Calculated properties

r²SCAN predicts that a neutral Ca vacancy in Ca$_2$PdIn [#123] (32 atoms per supercell, pure elements as reference) (remark: doubtful) has a formation energy of 1.2 eV. LDA predicts that a neutral In antisite on the La site (8-fold site) in La$_3$YIn$_4$ [#123] (32 atoms per supercell, pure elements as reference) (remark: doubtful: it includes the strain energy of another functional's geometry) has a formation energy of 1.2 eV. HSE06+D3(BJ) predicts that a neutral Te vacancy (next to 2 Ga) in BiSb2GaTe6 [P1] (30-atom cell, from the pure elements) (remark: doubtful: it includes the strain energy of another functional's geometry) has a formation energy of 1.4 eV. r2SCAN+SOC predicts that a neutral Si vacancy (site 8 of 8) in Si$_2$CGe [#8] (48 atoms per supercell, pure elements as reference) (remark: doubtful: it includes the strain energy of another functional's geometry) has a formation energy of 0.1 eV. GGA-PBEsol predicts that a neutral Al vacancy in BaLaAl$_2$Ge$_2$ [#164] (54 atoms per supercell, pure elements as reference) has a formation energy of 0.6 eV. MACE-MPA-0 (machine-learned potential) predicts that a neutral Ti-on-Mg antisite in MgTiCu4 [P4/mmm] (24-atom cell, from the pure elements) has a formation energy of -0.1 eV. LDA predicts that a neutral Cu-on-Zn antisite in PdCuZn2 [P4/mmm] (32-atom cell, from the pure elements) (remark: doubtful: it includes the strain energy of another functional's geometry) has a formation energy of 0.5 eV. r²SCAN gives a neutral O interstitial in Hf5Si4 [P-31m] (54-atom cell, Si-rich) (remark: doubtful) a formation energy of -2.4 eV. LDA gives a neutral Ca vacancy (13-fold site) in Ca$_9$Bi$_3$N$_2$ [#164] (28 atoms per supercell, pure elements as reference) a formation energy of 1.0 eV. r²SCAN predicts that a neutral Co vacancy (next to 10 Co and 2 Ge) in Co$_8$Ge [#139] (27-atom cell, Co-rich growth conditions) has a formation energy of 1.2 eV. GGA-PBEsol gives a neutral Po vacancy (1-fold site) in polonium monosulfide [#1] (24-atom cell, S-rich growth conditions) (remark: doubtful: a label or description may not fit the structure that was computed) a formation energy of 1.2 eV. OFR2 predicts that a neutral In vacancy in Ti$_3$In [#223] (32-atom cell, Ti-rich growth conditions) (remark: doubtful: it includes the strain energy of another functional's geometry) has a formation energy of 3.1 eV. PET-OMAD-S (machine-learned potential) predicts that a neutral Mo vacancy in MoSiC2 [P-4m2] (32-atom cell, from the pure elements) has a formation energy of 1.9 eV. r²SCAN predicts that a neutral Ba vacancy (4-fold site) in Ba$_4$MgIn [#123] (24 atoms per supercell, pure elements as reference) has a formation energy of 1.5 eV. SevenNet-l3i5 (machine-learned potential) predicts that a neutral Pt vacancy in BaPtTe [#194] (24 atoms per supercell, pure elements as reference) has a formation energy of 0.0 eV. LDA gives neutral interstitial Ir in Mg$_3$Y$_3$IrPt$_2$ [#157] (27 atoms per supercell, pure elements as reference) (remark: doubtful: it includes the strain energy of another functional's geometry) a formation energy of 1.1 eV. PET-OMAD-S (machine-learned potential) predicts that a neutral Ta vacancy in TiHfTaSe$_6$ [#1] (36 atoms per supercell, pure elements as reference) (remark: doubtful: it includes the strain energy of another functional's geometry) has a formation energy of 3.3 eV. optB88-vdW predicts that a neutral Sc-on-Hf antisite in Sc3HfSn2C2 [P3m1] (32-atom cell, from the pure elements) (remark: doubtful: it includes the strain energy of another functional's geometry) has a formation energy of 0.2 eV. HSE gives a neutral Cr vacancy in V$_4$Cr [#166] (35-atom cell, V-rich growth conditions) (remark: doubtful: it includes the strain energy of another functional's geometry) a formation energy of 2.7 eV. GGA-PBEsol predicts that a neutral Al-on-Sb antisite (site 2 of 3) in Ga6AlAsSb6 [Imm2] (28-atom cell, from the pure elements) (remark: doubtful) has a formation energy of 1.4 eV. r2SCAN+rVV10 gives a neutral Co vacancy (14-fold site) in MnCo$_3$Ga$_2$ [#65] (24 atoms per supercell, pure elements as reference) (remark: doubtful: it includes the strain energy of another functional's geometry) a formation energy of 0.7 eV. HSE predicts that a neutral Ru-on-Nb antisite in Nb2RuPd5 [Pbam] (32-atom cell, from the pure elements) (remark: doubtful: it includes the strain energy of another functional's geometry) has a formation energy of 3.2 eV. r2SCAN+SOC predicts that neutral interstitial N in ordered Zr$_{0.75}$Ti$_{0.25}$N [#65] (32 atoms per supercell, pure elements as reference) has a formation energy of 2.6 eV. r²SCAN predicts that a neutral Al vacancy (site 1 of 5) in ordered AlAs$_{0.4}$Sb$_{0.6}$ [#160] (40 atoms per supercell, pure elements as reference) (remark: doubtful) has a formation energy of 2.7 eV. SevenNet-l3i5 (machine-learned potential) gives a neutral Ca vacancy (site 3 of 3) in Ca5Mg4Y [P4/mmm] (40-atom cell, from the pure elements) a formation energy of 1.0 eV. MACE-MPA-0 (machine-learned potential) predicts that a neutral O interstitial defect in Hf$_6$CN$_5$ [#10] (24 atoms per supercell, pure elements as reference) has a formation energy of -0.2 eV. r²SCAN predicts that neutral interstitial Tl in Cs$_2$TlTiCl$_6$ [#148] (30 atoms per supercell, pure elements as reference) (remark: doubtful) has a formation energy of 1.1 eV. r²SCAN predicts that a neutral Mo vacancy in HfWMo2Si8 [Cmmm] (24-atom supercell, referenced to the pure elements) has a formation energy of 4.4 eV. r²SCAN predicts that a neutral Tl vacancy in thallium periodate [#88] (24 atoms per supercell, pure elements as reference) has a formation energy of 3.8 eV. HSE gives a neutral P antisite on the Ga site (site 3 of 4) in Ga$_4$Al$_4$N$_7$P [#8] (32 atoms per supercell, pure elements as reference) (remark: doubtful: it includes the strain energy of another functional's geometry) a formation energy of 3.6 eV. PET-OMat-S (machine-learned potential) gives a neutral S vacancy (site 4 of 4) in ZrNb$_2$MoS$_8$ [#44] (24 atoms per supercell, pure elements as reference) (remark: doubtful: it includes the strain energy of another functional's geometry) a formation energy of 2.1 eV. PET-OMat-S (machine-learned potential) predicts that a neutral Pd vacancy (site 3 of 5) in ScPd$_{14}$Zn [#123] (32 atoms per supercell, pure elements as reference) has a formation energy of 1.3 eV.